Simulation summary

A (010) slab of HfPtSi [Pnma] (slab thickness = 7.7 Å) was studied in HSE06 hybrid DFT, where its work function equals 4.61 eV.
Within r2SCAN meta-GGA, the (001) surface of rock-salt YBi [Fm-3m] (18.7 Å film) is found to have a work function of 4.05 eV.
Within DFT (PBEsol), a (100) slab of CoAgIr [Imm2] (slab thickness = 4.0 Å) is found to have a work function of 4.39 eV.
A (110) slab of PdSn4 [Ccce] (slab thickness = 8.4 Å) was studied in DFT (PBEsol), where its work function equals 4.27 eV.
A sheet of NbW3S8 [Cm] (thickness of 2 layers) was studied in r2SCAN+rVV10, where its work function equals 5.95 eV.
A (010) slab of NbW [Cmmm] (slab thickness = 9.0 Å) was studied in DFT-LDA, where its work function equals 4.85 eV.
Within DFT (PBEsol), a (001) film of HfTa2Si6 (film thickness ca. 13 Å, {0001} surface in the underlying hexagonal setting, V substitution at the outermost Si positions) is found to have a work function of 5.10 eV.
Neutral antisite tellurium on the antimony sublattice (TeSb) (site 1 of 3) in a sheet of BiSb3Te6 (20 atoms/cell) was studied in HSE06 hybrid DFT (remark: doubtful), where its work function equals 4.56 eV.
A (100) slab of CaNi2Ge2 [I4/mmm] (slab thickness = 8.1 Å) was studied in DFT (PBEsol), where its work function equals 4.16 eV.
Within PBE+D3(BJ), a sheet of CuGaSTe [Pm] (1 layer) (remark: doubtful) is found to have a work function of 4.81 eV.
A (111) slab of fluorite-type cobalt disilicide [Fm-3m] (slab thickness = 18.4 Å) was studied in DFT (PBEsol), where its work function equals 5.15 eV. Measurements on CoSi2 (Fm-3m) find a work function of 4.62 eV (polycrystal).
Within DFT-LDA, a (010) slab of VCrH [Cm] (slab thickness = 5.8 Å) (remark: doubtful) is found to have a work function of 3.65 eV.